Computed values

| Formula | System | Theory | Remark | Result |
|---|---|---|---|---|
| low-cristobalite SiO₂ (101) facet carrying trimethylsilyloxy groups at 2.4/nm² and OH at 2.4/nm² | C atom (in a molecule with no bond to the surface; bonded to 3 F and C) of intact adsorbed CF3COOH, coverage 0.61 per nm² | HSE06 ΔSCF on r2SCAN+rVV10 geometries | its lab check passed, but had no case like this; one of several forms of this termination; at best metastable, as a reacted form is lower | BE(C 1s) relative to E_vac of the surface prior to adsorption (single-line experimental calibration) 298.17 eV |
| a-InGaZnO₄ with OH coverage of 6.9 nm⁻² | C atom (in C2H6AlO; bonded to 3 H and C) of the adsorbed product of the step O-AlEt2* + H2O → O-AlEt(OH)* + C2H6 (earlier: AlEt3 monomer binds at O-H and loses Et as C2H6), coverage 0.86 per nm² | PBEsol ΔSCF on r2SCAN+rVV10 geometries | its lab check passed, but had no case like this; one small patch, and a learned potential made the glass; the surface is metastable, as it has a lower form; the product may have lower forms | BE(C 1s) relative to E_vac of the surface prior to adsorption (single-line experimental calibration) 289.17 eV |
| adsorbate-free Ge(100) with buckled Ge-Ge dimers in a p(2×2) arrangement | C atom (bonded to O and 2 C, and to Ge of the surface) of intact adsorbed acetone, coverage 0.78 per nm² | r2SCAN ΔSCF on r2SCAN+rVV10 geometries | - | BE(C 1s) relative to E_vac of the surface prior to adsorption (single-line experimental calibration) 289.91 eV |
| F-covered AlN(0001) (3 F per 4 topmost Al) | C atom (bonded to H and 2 C; C-C 1.39 Å) of intact adsorbed aniline, coverage 1.00 per nm² | r2SCAN ΔSCF on r2SCAN+rVV10 geometries | its lab check passed, but had no case like this; the slab has an unscreened polarization field; the slab's own field lowers the top's lines by roughly 0.55 eV against the substrate's; a bond of the surface opens | BE(C 1s) relative to E_vac of the surface prior to adsorption (single-line experimental calibration) 290.81 eV |
| clean (100) facet of the cubic polymorph of TaN (distorted structure) | C atom (bonded to H and 2 C, and to Ta of the surface; C-C 1.47 to 1.57 Å, C-surface Ta 2.28 Å) of intact adsorbed MgCp2, coverage 0.65 per nm² | r2SCAN ΔSCF on r2SCAN+rVV10 geometries | its lab check passed, but had no case like this; the thin slab distorts; the surface is metastable, as it has a lower form; partly dissociated, with a bond stretched by over 18%; the slab is probably too thin, so it may be 0.4 eV off | C 1s binding energy (referenced to the Fermi level, calibrated to one measured line) 283.98 eV |
| bare Cu₂O (111) substrate | C atom (bonded to 3 H and Si; one of 3 alike) of intact adsorbed SiMe3(NMe2), coverage 0.81 per nm² | HSE06 ΔSCF on r2SCAN+rVV10 geometries | its lab check passed, but had no case like this; another termination may be more stable; the surface is metastable, as it has a lower form | BE(C 1s) relative to E_vac of the surface prior to adsorption (single-line experimental calibration) 289.55 eV |
| bare RuAl (110) substrate | C atom (bonded to H and 2 C, and to Al and Ru of the surface; one of 2 alike) of intact adsorbed (benzene)(1,3-cyclohexadiene)ruthenium, coverage 1.00 per nm² | RPBE ΔSCF on r2SCAN+rVV10 geometries | its lab check passed, but had no case like this; partly dissociated, with a bond stretched by over 18%; at best metastable, as a reacted form is lower | C 1s binding energy (referenced to the Fermi level, calibrated to one measured line) 284.54 eV |
| clean monoclinic ZrO₂(001) surface | C atom (in C5H7O2; bonded to 3 H and C; one of 2 alike) of reacted acetylacetone (enol) (split into C5H7O2 (on Zr) and H (on O)), coverage 0.93 per nm² | HSE06 ΔSCF on r2SCAN+rVV10 geometries | its lab check passed, but had no case like this; the surface is metastable, as it has a lower form; other products may be lower | BE(C 1s) relative to E_vac of the surface prior to adsorption (single-line experimental calibration) 290.86 eV |
| hydroxylated anatase TiO₂(001) at a terminal OH coverage of 4.7 nm⁻² | C atom (bonded to H, C and N; 1.2 Å above the adsorbate-free surface's top heavy atom) of intact adsorbed imidazole, coverage 0.78 per nm² | r2SCAN ΔSCF on r2SCAN+rVV10 geometries | the real surface's full reconstruction is left out | BE(C 1s) relative to E_vac of the surface prior to adsorption (single-line experimental calibration) 291.14 eV |
| clean wurtzite ZnO(101̄0) | C atom (in CH3Al; bonded to 3 H and Al) of the adsorbed product of the step AlMe2* → AlMe* + Me* (earlier: AlMe3 monomer dissociates at its bond to Me), coverage 0.75 per nm² | HSE06 ΔSCF on r2SCAN+rVV10 geometries | its lab check passed, but had no case like this; the product may have lower forms | BE(C 1s) relative to E_vac of the surface prior to adsorption (single-line experimental calibration) 288.86 eV |
| 0.25 ML O(hcp)/Ru(0001)-(2×2) | C atom (bonded to 2 H, O and C; one of 3 alike) of intact adsorbed (3-aminopropyl)triethoxysilane, coverage 0.57 per nm² | r2SCAN ΔSCF on r2SCAN+rVV10 geometries | its lab check passed, but had no case like this; the hole is probably overscreened in this small cell | C 1s binding energy (referenced to the Fermi level, calibrated to one measured line) 287.24 eV |
| a-Ta₂O₅ with OH coverage of 4.7 nm⁻² | C atom (bonded to 3 H and C) of intact adsorbed EtSH, coverage 0.79 per nm² | r2SCAN ΔSCF on r2SCAN+rVV10 geometries | its lab check passed, but had no case like this; one small patch, and a learned potential made the glass; the surface is metastable, as it has a lower form | BE(C 1s) relative to E_vac of the surface prior to adsorption (single-line experimental calibration) 289.63 eV |
| β-Si3N4(0001) with 6.0 OH and 6.0 NH per nm² | C atom (in C11H24HfN3; bonded to H, 2 C and Hf; one of 5 alike) of reacted HfCp(NMe2)3 (turned into C11H24HfN3 (with H from the slab, on O)), coverage 0.67 per nm² | PBEsol ΔSCF on r2SCAN+rVV10 geometries | its lab check passed, but had no case like this; the surface is metastable, as it has a lower form; other products may be lower | BE(C 1s) relative to E_vac of the surface prior to adsorption (single-line experimental calibration) 289.71 eV |
| clean monoclinic HfO₂(001) surface | C atom (in C2H5; bonded to 3 H and C) of reacted AlEt3 (split into C4H10Al (on Hf and O) and C2H5 (on Hf)), coverage 0.95 per nm² | PBEsol ΔSCF on r2SCAN+rVV10 geometries | its lab check passed, but had no case like this; the surface is metastable, as it has a lower form; other products may be lower | BE(C 1s) relative to E_vac of the surface prior to adsorption (single-line experimental calibration) 289.59 eV |
| bare a-Al₂O₃ surface | C atom (in C2H5O; bonded to 3 H and C) of reacted EtOH (split into C2H5O (on Al) and H (on O)), coverage 0.90 per nm² | PBEsol ΔSCF on r2SCAN+rVV10 geometries | one small patch, and a learned potential made the glass; other products may be lower | BE(C 1s) relative to E_vac of the surface prior to adsorption (single-line experimental calibration) 289.94 eV |
| clean Co(0001) | C atom (bonded to 2 H, C and Al; C-C 1.53 Å, C-Al 1.98 Å) of intact adsorbed AlEt3, coverage 1.19 per nm² | r2SCAN ΔSCF on r2SCAN+rVV10 geometries | its lab check passed, but had no case like this; partly dissociated, with a bond stretched by over 18%; at best metastable, as a reacted form is lower | C 1s binding energy (referenced to the Fermi level, calibrated to one measured line) 283.36 eV |